According to PBEsol, a neutral vacancy on the nitrogen sublattice (V_N) (next to 3 Hf and 3 Zr) in HfZr3Sn2N2 in P3m1, trigonal (32-atom supercell) has an electronic DOS in a window of about ±0.4 eV centered on the Fermi energy of 0.502 states/eV per atom.
At the LDA level, substitutional bismuth on the selenium site (Bi_Se) (site 2 of 2) in Pb3SSeTe in P3m1, trigonal (1 out of 6) (remark: doubtful) shows a net spin magnetic moment per cell of 0.246 μB and a largest on-site spin moment of 0.060 μB.
At the MS-B86bl level, Zr3NbC4 in Cmmm, orthorhombic shows an electronic DOS in a window of about ±0.4 eV centered on the Fermi energy of 0.242 states/eV per atom.
According to MACE-MPA-0 (machine-learned potential), VIr2Al8 (001) in Immm, orthorhombic (16.6 Å slab) has a specific surface energy of 1.76 J m⁻².
According to r2SCAN, MnBe5Te6 in Cm has a directional harmonic mean hole mass ⟨1/mh*⟩⁻¹ of 0.320 m_0, a VRH shear modulus G of 33.09 GPa, a polycrystalline Young's modulus (Hill) of 82.75 GPa, a largest on-site spin moment of 4.444 μB, a mixing energy relative to BeTe and MnTe in the F-43m structure of 22.55 meV atom⁻¹ and a Poisson's ratio from the Hill-averaged bulk and shear moduli of 0.251.
At the PBEsol level, Fe4Co3 in I4/mmm, tetragonal shows a transverse wave speed cT in a polycrystalline solid of 3.400 km s⁻¹ and a Debye temperature ΘD from the average sound velocity of 508.0 K.
According to rSCAN, the (010) surface of Ga2Al3P4As in Imm2 (3.9 Å film) has an ionisation energy of 6.02 eV.
At the r²SCAN+rVV10 level, GaB2N3 in Amm2 (remark: doubtful: the cell and its end members may not have kept one structure) shows a mixing energy relative to BN and GaN in the P-6m2 structure of 99.39 meV atom⁻¹.
At the HSE06 level, substitutional phosphorus on the tellurium site (P_Te) (site 1 of 2) in Sc6As2Te3Se in P-1, triclinic (1 out of 9) shows an electronic DOS in a window of about ±0.4 eV centered on the Fermi energy of 0.362 states/eV per atom.
According to PBEsol, substitutional silicon on the indium site (Si_In) in Mg4In3 in P63/m, hexagonal (with 16.7% silicon) has an electronic DOS in a window of about ±0.4 eV centered on the Fermi energy of 0.427 states/eV per atom.
At the OFR2 level, MgCd2S2Te in P3m1 shows an effective mass of electrons of 0.14 m_0.
At the r2SCAN level, neutral antisite vanadium on the palladium sublattice (site 2 of 4) in V2Pd9Bi in P4/mmm, tetragonal (24 atoms per supercell, pure elements as reference) shows a ΔEf of 0.53 eV.